* argutite (germania), hafnium incorporated on the germanium sublattice, neutral charge state: r2SCAN Hf–O distance to the 2 nearest O neighbors 2.02 Å, force constant k of the Hf–O stretch (2 nearest O atoms) 9.9 eV/Å², interatomic distance r(Hf–O) to the 3rd through 6th closest O atoms 2.02 Å, radial force constant per pair for the 3rd to 6th shortest Hf–O distances 10.6 eV/Å²